First-principles data

Crystal & Symmetry & System & Theory & Remark & Result \\
\hline
Ta2Si & I4/mcm & free-standing 1.6 nm thick (110) film, 15 atomic layers, both faces Ta-terminated and cut 0.75 Å above the next Si layer, 300 K, current along [001] & PBEsol + non-self-consistent spin-orbit coupling on rescaled r2SCAN geometries & not checked against measurements & ballistic conductance per width (Fermi level shifted by -0.2 eV) 9.76 G₀/nm; ballistic conductance per width (Fermi level shifted by -0.1 eV) 10.5 G₀/nm; ballistic conductance per width (Fermi level shifted by +0.1 eV) 9.46 G₀/nm; ballistic conductance per width (Fermi level shifted by +0.2 eV) 7.35 G₀/nm \\
an O vacancy near the interface of orthorhombic Hf0.5Zr0.5O2(100) on amorphous Al2O3 & - & 0.1 Å into the orthorhombic Hf0.5Zr0.5O2 from interface 2, at a site bonded to 1 Al + 1 Hf + 1 Zr & HISS & one site in one model; a metastable level in HSE06; the same calculation in HSE06 missed its lab check & transition level above valence band of orthorhombic Hf0.5Zr0.5O2 (+2/+1) 5.33 eV; transition level above valence band of orthorhombic Hf0.5Zr0.5O2 (+1/0) 4.74 eV \\
clean Ir(111) & - & band of the symmetric C-H stretch of CH3 bonded to N (5 modes per cell) at the reacting site after the step Ti(NMe2)4 → Ti(NMe2)3* + NMe2*, 1.0 nm² cell & DFT-PBEsol & such values missed their lab check in r2SCAN+rVV10; the product may have lower forms & harmonic wavenumber (intensity-weighted mean) 2844 cm-1 \\
tetragonal IrO$_{2}$ (iridium(IV) oxide) & P4$_{2}$/mnm, No. 136 & interstitial iron (Fe$_{\mathrm{i}}$) diffusion & RPBE on r2SCAN geometries & not checked against measurements & migration barrier (along [001]) 0.35 eV; migration barrier (in all three dimensions) 1.81 eV; solution energy at the highest saddle (against bulk Fe) 2.54 eV \\